{"compound": "orthorhombic intermetallic Mo₂PtAg", "space_group": "Pmm2", "method": "EAM (force field)", "bulk modulus K [GPa]": 139}
{"compound": "monoclinic IrNi₃Ge₂Si₂", "space_group": "Pm", "method": "MACE-MPA-0 (machine-learned potential)", "bulk modulus K [GPa]": 153}
{"compound": "Au", "space_group": "Fm-3m", "method": "PBEsol", "bulk modulus K [GPa]": 173, "experiment": "bulk modulus = 173 GPa (fcc, 293 K, adiabatic, from elastic moduli)"}
{"compound": "cubic intermetallic TaMnCoAl", "space_group": "F4̄3m", "method": "PBE", "bulk modulus K [GPa]": 211}
{"compound": "cubic Cu", "space_group": "Fm3̄m", "method": "LAK", "bulk modulus K [GPa]": 142, "experiment": "bulk modulus = 138 GPa (293 K)"}
{"compound": "trigonal indium gallium aluminum phosphide InGaAlP₃", "space_group": "P3m1", "system": "in the unit cell of InGaAlAs₃", "method": "PET-OMat-S (machine-learned potential)", "bulk modulus K [GPa]": 38}
{"compound": "monoclinic HfNbNO₃", "space_group": "P2₁", "method": "PBEsol", "bulk modulus K [GPa]": 231}
{"compound": "tetragonal PbSi₄Ge₅", "space_group": "I4̄m2", "method": "PBE", "bulk modulus K [GPa]": 62}
{"compound": "B2 ZnTi", "space_group": "Pm3̄m", "method": "r2SCAN", "bulk modulus K [GPa]": 126}
{"compound": "tetragonal magnesium copper selenide MgCu₂Se₂", "space_group": "P4̄m2", "method": "PBE+D3(BJ)", "bulk modulus K [GPa]": 74}
{"compound": "rhombohedral Na₂NbSbO₆", "space_group": "R3̄", "system": "ordered R3̄ structure with 100% unlike-atom pairs", "method": "MACE-MPA-0 (machine-learned potential)", "bulk modulus K [GPa]": 68}
{"compound": "cubic intermetallic RuCu", "space_group": "Pm3̄m", "system": "in the unit cell of RuAl", "method": "PET-OMat-S (machine-learned potential)", "bulk modulus K [GPa]": 159}